DFT results

compound  space group  system  method  result
Cd$_{2}$TiSe$_{2}$S$_{2}$  Fmm2  -  r²SCAN  mean electron effective mass 0.67 m_e
strontium rhodium phosphide SrRh$_{2}$P$_{2}$  I4/mmm  with the lattice vectors of BaRh$_{2}$P$_{2}$  PBEsol  lowest optical phonon at the zone centre (negative if imaginary) 73.75 cm⁻¹